First-principles data

Formula & Symmetry & Case & Functional & Result \\
\hline
C4 O1 Zr5 & C2/m, no. 12 & Si_C (site 1 of 2), 1 of 12 replaced & PBEsol & density of states within about 0.4 eV of the Fermi energy 0.289 states/eV per atom \\
C15 TaV2 & - & - & HSE06 & density of states within about 0.4 eV of the Fermi energy 1.142 states/eV per atom \\
Ca6NiSb2 & P-62m & Pb substituting for Sb, 1 in 12 & r2SCAN & density of states within about 0.4 eV of the Fermi energy 0.571 states/eV per atom \\
Ge2 Ni2 Si2 Ti1 V1 & Fmmm, no. 69 & - & r2SCAN & density of states within about 0.4 eV of the Fermi energy 0.576 states/eV per atom \\
B1 Ca1 Ni4 & P6/mmm, no. 191 & Ga_B, 1 of 6 replaced & PBEsol & density of states within about 0.4 eV of the Fermi energy 0.870 states/eV per atom \\
Mo1 Nb3 Ni1 Ti1 & I4/mmm, no. 139 & - & r2SCAN+rVV10 & density of states within about 0.4 eV of the Fermi energy 0.914 states/eV per atom \\
Hf7 Ta1 & Im-3m, no. 229 & - & HSE06 & density of states within about 0.4 eV of the Fermi energy 1.523 states/eV per atom; highest Gamma-point phonon wavenumber of the calculated cell 131.7 cm^-1 \\
Ga3 Ni4 Si1 Y2 & P-4m2, no. 115 & - & SOGGA & density of states within about 0.4 eV of the Fermi energy 0.637 states/eV per atom \\